{"formula": "orthorhombic In8SeSTe6", "sg": "Cmm2", "case": "uniaxially strained by -1.5% along [010]", "xc": "DFT (PBE)", "cell volume per atom [Å³/atom]": 32}